Simulation summary

Calculations on Sc on Hf's site next to W on Hf's site in monoclinic HfO2 (P21/c) (charge -1, spin 1, about C1 symmetry, nucleus: Hf with 7 O at 2.04 to 2.24 Å, 3.41 Å from the atom with the most spin) with r²SCAN on HSE06 geometries yield a site spin magnetisation (Voronoi-cell integration) of 0.004 electrons. Calculations on aqueous-phase H$_{2}$PO$_{4}$⁻ attack cleaving the Si–O linkage of a Si(OH)$_{3}$-OAs(OH)$_{2}$ cluster representing arsenic-doped oxide (3 additional explicit water molecules, 1 M etchant, associative pathway, not the lowest path found) with LC-ωPBE-D3(BJ)/SMD//B3LYP-D4 (remark: this method missed its lab check) yield an overall free-energy barrier ΔG‡ (25 °C, largest climb from the reactants or any earlier minimum) of 54.5 kJ mol⁻¹. With optB88-vdW//rev-vdW-DF2, we obtain for the reaction SiH3N(CH3)2* → SiH2N(CH3)2* + H* on Si-terminated C54-TiSi2(111) precovered with 4.4 CH3CH(CH3)O per nm² (1.36 nm² cell) (remark: the same calculation in rev-vdW-DF2 missed its lab check on clean surfaces' barriers; the surface itself rearranges; the layer rearranges into a lower form than its reference; an adsorbed state may be short-lived; it may split as it lands; the layer has a lower arrangement that the search missed; counts from the reactant's rearranged layer; the top may be too high, as its layer is in a higher form than the reactant's; the search may have missed a lower arrangement of the layer) an activation energy from the adsorbed reactant of 1.75 eV. Calculations on an ordered monolayer of the alkene C8H8 (Ge-H* + R-CH=CH2 → Ge-CH2CH2R*, R = phenyl) on H–Ge(111) (one H on each surface Ge) (grafting density 3.61 molecules/nm², 2 per simulation cell) with BEEF-vdW on rev-vdW-DF2 geometries (remark: this kind of calculation missed its lab check; such changes were mostly too negative) yield a ΔWF upon coating (vacuum-level offset, band bending not included) of -0.49 eV. Calculations on a Ga atom (neighbours O at 1.82, 1.82 and 1.87 Å; H at 1.66 Å; nearest metal Ga at 3.05 Å; 1.66 Å from the defect) at an O vacancy holding one H (charge +1; as H on metal; the missing O was bonded to 2 Ga and 1 Zn; nearest metals Ga at 1.8 Å, Zn at 2.0 Å, Ga at 2.8 Å, Ga at 3.5 Å and Ga at 3.6 Å) in non-crystalline Ga-Zn oxide of metal composition Ga:Zn = 1:1 with DFT-r2SCAN (remark: such values missed their lab check; a learned potential made the glass) yield a ⁷¹Ga quadrupole coupling C_Q (eQV_zz/h) of -12.1 MHz and an EFG asymmetry parameter η of 0.43. With HSE06 on r²SCAN+rVV10 geometries, we obtain for polar orthorhombic (Pca21) HfO2 with Gd on 6.25% of the cation sites and compensating vacancies on 1.56% of the O sites ((001) film at +2% biaxial strain, one quasi-random Hf30Gd2O63 cell, uniform polarization reversal with oxygen crossing the cation planes, through Pbcm) (remark: 4f levels left out) a calculated band gap (at the transition state) of 4.69 eV. With transition-state theory on RPBE with PBEsol's prefactor, we obtain for a single W adatom on Cu(111) with Mn in a quarter of its top layer (remark: not checked against measurements; functionals disagree on its spin; the added element's arrangement is assumed; the prefactor is assumed, and may be tenfold off) an exchange rate per path with a surface atom at 25 °C of 5.3e-07 s⁻¹, an exchange rate per path with a surface atom at 100 °C of 0.0028 s⁻¹, an exchange rate per path with a surface atom at 250 °C of 51 s⁻¹ and an exchange rate per path with a surface atom at 400 °C of 12000 s⁻¹. Calculations on Cr$_{\mathrm{B}}$ in B1 N1 (F$\bar{4}$3m) (charge -2, spin 5/2, about Td symmetry, nucleus: B with 4 N at 1.48 to 1.59 Å, 2.58 Å from the atom with the most spin, mean of 12 alike) with DFT-HSE06 (remark: in a test radical the isotropic part was over 25% off the all-electron value) yield a principal ¹¹B hyperfine coupling constant of smallest magnitude of 0.96 MHz, a boron-11 HFC principal value (second largest in magnitude) of 1.22 MHz, a largest-magnitude principal value of the ¹¹B hyperfine tensor of 4.46 MHz and a core polarisation term of the ¹¹B isotropic HFCC of -0.19 MHz. Calculations on C$_{\mathrm{Hf}}$ in hafnon (HfSiO$_{4}$) with DFT-HSE06 yield a zero-phonon line energy E$_{ZPL}$ for capture of a hole by the defect with charge -1 of 4.01 eV, a relaxation energy E$_{rel}$ (hole capture, initial charge -1) of 2.57 eV, a ⟨ħω⟩ (h⁺ capture, initial q = -1) of 96 meV, a lower limit of the Huang-Rhys parameter for hole capture at q = -1 of 26.7, a classical barrier height E$_{b}$ for nonradiative h⁺ capture at q = -1 of 0.20 eV and a photoluminescence peak energy for radiative recombination of a valence-band hole with the defect in charge state -1 of 1.44 eV. With r²SCAN+rVV10, we obtain for bare buckled-dimer Si(100), p(2×2) cell, following iodine adsorption to 13.5 × 10¹⁴ cm⁻² (surface area of 1.18 nm² per cell) (remark: a rebuilt layer, which a real surface needn't reach; this method missed its lab check on level shifts) a vacuum potential energy step change from the unmodified surface, relative to the deep-slab potential of 0.59 eV. With r²SCAN+rVV10, we obtain for SiMe3Cl adsorbed on GaAs(100)-(2×2), ending in As dimers with one H each (molecular adsorption, coverage 0.78 nm⁻²) a q$_{ads}$ (Bader, net) of -0.02 e and an adsorption-induced vacuum level shift of -0.52 eV. With DD-PBE0, we obtain for interstitial H in amorphous In-Sn oxide (In:Sn = 9:1) (Fermi level at the conduction band minimum, against ½H2) (remark: a learned potential made the glass; the activation energy is too high, to judge by measurements on In-Ga-Zn oxides) a standard deviation over samples of the minimum E$_{form}$ plus long-range migration barrier, charge state +1 of 0.12 eV. Calculations on *CCCH$_{2}$O → *CH$_{2}$CC + *O over Ir(100) with r²SCAN+rVV10//rev-vdW-DF2 (remark: not checked against measurements) yield a ΔE of reaction with adsorbates at infinite separation of -0.57 eV. Calculations on peracetic acid oxidation of the Si-H bond of SiH(OH)$_{2}$-H in water (stepwise oxidative pathway, 1 M etchant, 3 added explicit waters) with ωB97M-V/SMD//B3LYP-D4 (remark: this method missed its lab check; the change with temperature is unreliable) yield an overall free-energy barrier ΔG‡ (80 °C, largest climb from the reactants or any earlier minimum) of 110.3 kJ mol⁻¹ and a log10 of the per-bond transition state theory rate in s⁻¹ at 80 °C in 1 M etchant of -3.5. With ωB97X-D3(BJ), we obtain for the transition state of the gas-phase abstraction Sc(Me-amd)Cp2 + H → Sc(CH3NC(CH2)NCH3)Cp2 + H2 (doublet path; Me-amd: N,N'-dimethylacetamidinate) a breaking C–H bond length of 1.34 Å, a Mayer bond order of the breaking C–H bond of 0.49, a length of the forming H–H bond of 0.95 Å and a H-H Mayer bond order (forming bond) of 0.50. With HSE06 on r²SCAN geometries, we obtain for a Zn atom (neighbours O at 1.88, 1.99 and 2.01 Å; nearest metal Ga at 2.70 Å; 1.94 Å from the defect) at an O vacancy with one H 3.4 Å away (charge 0; as H on metal; the missing O was bonded to 1 Ga and 3 Zn; the metals nearest to the vacant site are Ga at 1.6 Å, Zn at 1.9 Å, Zn at 2.4 Å, Zn at 2.5 Å and Zn at 3.3 Å) in non-crystalline Ga-Zn oxide of metal composition Ga:Zn = 1:5 (remark: a learned potential made the glass; the structure isn't a minimum in HSE06; this form is never the stable one in HSE06) a site-projected s spin magnetisation (PAW sphere) of 0.033 electrons, a p spin population ρ$_{p}$ inside the atom's PAW sphere of 0.049 electrons and a d spin density integrated over the atom's PAW sphere of 0.014 electrons.